crystal & case & method & minimum bond distance r$_{min}$(Zr–O) [Å] & maximum bond distance r$_{max}$(Zr–O) [Å] & d(Zr–H) [Å] \\
\hline
clean m-ZrO$_{2}$(-111) & surface Zr atom (bonded to 6 O and H; 1.4 Å below the adsorbate-free surface's top heavy atom) beside intact adsorbed SiH2(NHtBu)2, at a coverage of 0.75/nm² & r2SCAN+rVV10 & 2.04 & 2.22 & 2.09 \\